DFT results

Al2 Mg2 S3 Te2 (0001) surface (#164) by r²SCAN+rVV10 => ionization energy 5.57 eV
BaBAsO5 (P3121), (10-10) surface by DFT (r2SCAN) => ionization energy 7.00 eV
Au2 Ba1 S4 Sn1 (011) surface (#20) by r²SCAN+rVV10 => ionization energy 5.80 eV
B2 C2 Mg1 (001) surface (#72) by DFT (r2SCAN) => ionization energy 2.30 eV
O12 U1 Y6 (0001) surface (#148) by DFT (r2SCAN) => ionization energy 6.07 eV
anhydrite (CaSO4) (Cmcm), (100) surface by r²SCAN+rVV10 => ionization energy 7.76 eV
In1 S3 Sc1 (131) surface (#12) by DFT (r2SCAN) => ionization energy 6.44 eV
BaMoSiO6 (Fddd), (111) surface by DFT (r2SCAN) => ionization energy 6.44 eV
Ca1 Fe2 I8 (0001) surface (#164) by DFT (r2SCAN) => ionization energy 6.49 eV
Bi3 Nb1 O28 Y12 (301̄) surface (#12) by DFT (r2SCAN) => ionization energy 6.16 eV
normal spinel ZnFe₂O₄ (310) surface by DFT (r2SCAN) => ionization energy 5.60 eV
H2 O2 Sr1 (100) surface (#62) by r²SCAN+rVV10 => ionization energy 5.23 eV